{"formula": "amorphous Si3N4 with 4.3 NH2 and 4.3 NH per nm²", "case": "RuO4 adsorbed on a full inhibitor layer of butanal (bound by butanal → C4H8O*; 0.9 per nm²), 1.16 nm² cell", "xc": "r2SCAN+rVV10", "remark": "one patch of a glass that a learned potential made; the slab has a lower form", "minimum O(molecule)–H(surface) distance [Å]": 2.15, "height of the precursor's Ru relative to the undisturbed layer's topmost non-H atom [Å]": -3.3, "net Bader charge of the adsorbed molecule [e]": -0.27}
{"formula": "a-SiO2 slab with 4.1 surface OH per nm²", "case": "MoO2Cl2 adsorbed on a full inhibitor layer of (3-aminopropyl)triethoxysilane (bound by APTES + H* → SiC7H18NO2* + C2H6O; 1.4 per nm²), less one molecule per cell,, 1.45 nm² surface unit cell", "xc": "r2SCAN+rVV10", "remark": "one patch of a glass that a learned potential made; the slab has a lower form", "minimum O(molecule)–H(surface) distance [Å]": 1.65, "minimum Mo(molecule)–O(surface) distance [Å]": 2.49, "d_min(Mo_molecule–N_inhibitor) [Å]": 2.29, "height of the precursor's Mo relative to the undisturbed layer's topmost non-H atom [Å]": -2.3, "net Bader charge of the adsorbed molecule [e]": -0.18}
{"formula": "a-Al2O3 slab with 7.2 surface OH per nm²", "case": "MoO2Br2 adsorbed on a full inhibitor layer of bis(dimethylamino)dimethylsilane (bound by SiMe2(NMe2)2 + H* → SiC4H12N* + C2H7N; 1.8 per nm²), less one molecule per cell,, 1.11 nm² surface unit cell", "xc": "r2SCAN+rVV10", "remark": "one patch of a glass that a learned potential made; the slab has a lower form", "minimum O(molecule)–H(surface) distance [Å]": 2.14, "minimum O(molecule)–Al(surface) distance [Å]": 2.33, "minimum Mo(molecule)–O(surface) distance [Å]": 2.07, "height of the precursor's Mo relative to the undisturbed layer's topmost non-H atom [Å]": -2.0, "net Bader charge of the adsorbed molecule [e]": -0.21}